crystal  space group  system  theory  real part of the refractive index at 193 nm (provided the direct gap exceeds the photon energy)  Δn at 193 nm (for hν < direct Eg)
Sc2Ge2O7  Fd-3m  gap: own, wavelength: 193, thickness: 500  r²SCAN with independent particles and r²SCAN0's gap, at 193 nm  2.257  0.000